First-principles data

* cesium sodium tantalum oxide CsNa2TaO4 (space group No. 121): r²SCAN m_e* (DOS) 0.55 mₑ, N_c at 300 K 1e+19 cm⁻³, energy separation to the next conduction band 2.18 eV, hole effective mass m_h* 2.8 mₑ, valence band DOS mass 9.9 mₑ, effective valence band density of states (300 K) 7.8e+20 cm⁻³
* cesium thallium antimonide CsTlSb (space group No. 2): r2SCAN+rVV10 ε″ (interband, 0.5 eV) 2.9, ε″ (interband, 0.75 eV) 6.8, ε″ (interband, 1 eV) 11, ε″ (interband, 1.25 eV) 7.7, ε″ (interband, 1.5 eV) 5.4, ε″ (interband, 2 eV) 5.4
* silver fluoride AgF (space group No. 59): r²SCAN interband absorption edge 1.64 eV, solar absorptance α_s (opaque) 86 %, T_vis of a 10 nm film 80 %, spectral extent of optical hyperbolicity 0.00 eV, mean imaginary dielectric constant ε₂ due to interband transitions at wavelengths of 800 to 2500 nm 0.13
* intermetallic NbPd4 (space group No. 87): r²SCAN elastic constant C11 279 GPa, elastic constant C12 147 GPa, elastic constant C13 180 GPa, elastic constant C33 268 GPa, elastic constant C44 104 GPa, elastic constant C66 74.8 GPa